Mg on Al's site in delafossite AgAlO2 in R-3m was studied in HSE06, where its (0/-1) level relative to the valence band maximum equals 0.15 eV and its (0/-1) level's depth below the conduction band minimum equals 2.65 eV. A Mg-on-Al substitution in 4H-aluminum nitride in P6_3mc (site at 0 0 0, multiplicity 2, Wyckoff letter a) was studied in DD-RSH-CAM (remark: further charges may be stable), where its (0/-1) level relative to the valence band maximum equals 1.42 eV and its (0/-1) level's depth below the conduction band minimum equals 4.91 eV. Measurements on AlN (wurtzite, P63mc) find a defect level above the valence band of 510 meV (for Mg, acceptor activation energy) and a defect level above the valence band of 0.51 eV (for Mg, acceptor).